When an O atom (bonded to 1 Ga and 2 Zn; 3.61 Å from the defect) at an O vacancy holding one H (charge +1; as H on metal; the missing O was bonded to 2 In and 2 Zn; nearest metals Zn at 1.9 Å, In at 2.0 Å, Zn at 2.3 Å, In at 2.4 Å and Ga at 3.4 Å) in amorphous phase of InGaZnO4 (3 K/ps quench) is calculated with LAK on r²SCAN geometries (remark: such values missed their lab check; a learned potential made the glass), the ¹⁷O quadrupole coupling constant (C_Q) is 4.82 MHz.
When a C atom (bonded to 3 H and C; 3.8 Å above the adsorbate-free surface's top heavy atom; one of 2 alike) of intact adsorbed SiH2(NEt2)2 on bare Pnma-NiSi(010) (shortest cell edge along b) (adsorbed at an areal density of 0.44/nm²) is calculated with r²SCAN ΔSCF on r²SCAN+rVV10 geometries (remark: its lab check passed, but had no case like this; the thin slab distorts; the surface is metastable, as it has a lower form), the C 1s binding energy (referenced to the Fermi level, calibrated to one measured line) is 284.82 eV.
When an ordered monolayer of the phosphonic acid C2H7O3P (R-PO(OH)2 → RPO3H* + ½ H2, R = ethyl) on clean Pt(111) (areal density 4.28 nm⁻², 2-molecule supercell) is calculated with optB88-vdW on rev-vdW-DF2 geometries (remark: not checked against measurements), the reaction energy per molecule relative to the uncoated surface and gas-phase molecules (negative = favorable) is -1.09 eV.
When P on Si's site next to P on Si's site in Si2N2O [Cmc21] (charge +1, spin 1/2, about C1 symmetry, nucleus: N with 1 P at 1.66 Å and 2 Si at 1.75 to 1.76 Å, 4.69 Å from the atom with the most spin) is calculated with PBEsol on HSE06 geometries (remark: this charge is never the stable one), the ¹⁴N isotropic hyperfine coupling constant is 5.07 MHz, the ¹⁴N anisotropic hyperfine constant b (A∥ = a + 2b) is 1.47 MHz, the quadrupolar coupling constant C_Q for nitrogen-14 is -2.88 MHz and the atomic spin population (Voronoi partitioning) is 0.026 electrons.
We ran HSE06-D3(BJ)//r²SCAN+rVV10 on the etch step (*N)2(*NH)Si(OH) + HF(g) + NH3(g) → (*N)2(*NH)SiF + H2O(g) + NH3(g) (HF replacing OH, with NH3 as the proton's relay) on β-Si3N4(0001) with 6.0 × 10¹⁴ OH/cm² and 6.0 × 10¹⁴ NH/cm² (simulation cell of 1.50 nm²) (remark: r2SCAN+rVV10 missed its lab check on barriers; a higher saddle may lie on the way; a lower path may exist; the saddle covers only a later part of the step; the surface is metastable, as it has a lower form) and found that its TS energy relative to isolated reactants is 0.11 eV.
We ran ωB97X-D3(BJ) on the transition state for the gas-phase ligand-exchange reaction MoOF4 + BCl3 → MoOClF3 + BCl2F (singlet channel, step 1 out of 2) and found that its Mo-F bond length (bond that breaks during the reaction) is 1.96 Å, its Mayer bond order of the Mo–F bond broken in the reaction is 0.54, its B-Cl bond length (bond that breaks during the reaction) is 1.85 Å, its Mayer bond order of the B–Cl bond broken in the reaction is 0.96, its molybdenum–chlorine distance for the bond that the reaction forms is 2.77 Å and its Mayer bond order of the new Mo–Cl bond made by the reaction is 0.41.
When Pd on Ni's site next to a vacancy of Ni in Ni [Fm-3m] (in the lowest form on its migration path) is calculated with RPBE, the m_loc (solute) is 0.2 μB and the difference in total spin moment between the defective and perfect supercells, M(defect) − M(perfect) is -0.9 μB.
We ran B3LYP-D4/C-PCM on the combined attack of HF(aq) and H3O⁺(aq) that cleaves the Si–N bond in silicon nitride modeled as the cluster Si(OH)3-NHSi(NH2)3 (3 additional explicit water molecules, 1 M preassociated etchant, associative pathway) (remark: this method missed its lab check; ωB97M-V's Si-N barriers are far below those from measured etch rates) and found that its Gibbs free energy at 25 °C of the upper point relative to the lower point (points taken from the ωB97M-V barrier) is 57.7 kJ mol⁻¹.